{"compound": "VMnTe3", "space_group": "No. 11", "method": "r2SCAN+rVV10", "net spin moment [μB/atom]": 1.2}
{"compound": "RhCaLi2F8", "space_group": "No. 65", "method": "r2SCAN meta-GGA", "volume [Å^3/atom]": 12}
{"compound": "NaCaSiO4H", "space_group": "No. 4", "method": "r2SCAN shifted to the HSE06 gap", "lowest photon energy with direct absorption coefficient α_dir ≥ 1 μm⁻¹ [eV]": 6.92, "calculated offset of the absorption onset above the band gap [eV]": 0.62, "lowest photon energy with direct absorption coefficient α_dir ≥ 10 μm⁻¹ [eV]": 7.64, "optical absorption coefficient for vertical transitions at a wavelength of 589 nm [per μm]": 0.00, "ideal solar conversion efficiency of a 0.5 micron thick PV cell without phonon-assisted absorption [%]": 0.0}
{"compound": "Pr2ThS5", "space_group": "Pnma", "method": "r2SCAN meta-GGA", "average Bader charge of Pr [e]": 1.99, "average Bader charge of Th [e]": 2.37, "average Bader charge of S [e]": -1.27}
{"compound": "La4NSeS2", "space_group": "No. 10", "method": "r2SCAN meta-GGA", "visible light transmittance of a 10 nm film [%]": 83, "bandwidth of hyperbolic dispersion [eV]": 0.00, "mean ε2 over 800–2500 nm (interband only, no Drude term)": 24}
{"compound": "NaMnTeO6", "space_group": "P-31c", "method": "HSE06 hybrid DFT", "calculated E_g [eV]": 1.0}
{"compound": "In2AuPd6", "space_group": "No. 12", "method": "r2SCAN meta-GGA", "remark": "elastically unstable", "C44 [GPa]": 18.2, "C55 [GPa]": 31.4, "C66 [GPa]": 36.6, "C15 [GPa]": -24.3, "C25 [GPa]": 43.8, "C35 [GPa]": -9.2}
{"compound": "TbNi4Si", "space_group": "Cmmm", "method": "r2SCAN meta-GGA", "ε_2^inter(0.5 eV)": 95, "ε_2^inter(0.75 eV)": 64, "ε_2^inter(1 eV)": 43, "ε_2^inter(1.25 eV)": 35, "ε_2^inter(1.5 eV)": 25, "ε_2^inter(2 eV)": 17}
{"compound": "PtTa6Sb", "space_group": "No. 200", "method": "r2SCAN meta-GGA", "R at λ = 450 nm [%]": 53, "R at λ = 550 nm [%]": 64, "R at λ = 633 nm [%]": 64, "R at λ = 650 nm [%]": 64}
{"compound": "ZnPt4Sr2Ge3", "space_group": "No. 115", "method": "r2SCAN meta-GGA", "strontium 4d density of states at the Fermi energy per eV per strontium atom": 0.47, "platinum 5d density of states at the Fermi energy per eV per platinum atom": 0.37, "zinc 3d density of states at the Fermi energy per eV per zinc atom": 0.012, "germanium 4s density of states at the Fermi energy per eV per germanium atom": 0.059, "germanium 4p density of states at the Fermi energy per eV per germanium atom": 0.60}
{"compound": "CaAg2InCl8", "space_group": "P2/m", "method": "r2SCAN+rVV10", "formation energy [eV atom⁻¹]": -1.4}
{"compound": "MoUO5", "space_group": "No. 54", "method": "HSE06 hybrid DFT", "calculated smallest direct gap [eV]": 2.15}
{"compound": "YCo2Sb2", "space_group": "P4/nmm", "method": "r2SCAN meta-GGA", "calculated E_g [eV]": 0.0}
{"compound": "MgMn2B2O6", "space_group": "No. 148", "method": "r2SCAN+U shifted to the HSE06 gap", "n(0)": 1.77, "ion-clamped dielectric constant": 3.15, "optical constant n at 589 nm": 1.80, "birefringence in the long-wavelength limit": 0.083, "optical birefringence at 589 nm": 0.088, "Abbe no.": 51}
{"compound": "InNi2Zr2", "space_group": "No. 136", "method": "r2SCAN meta-GGA", "formation energy [eV atom⁻¹]": -0.5}
{"compound": "Sn4AlZn3Sr2", "space_group": "No. 115", "method": "r2SCAN meta-GGA", "compression modulus [GPa]": 53}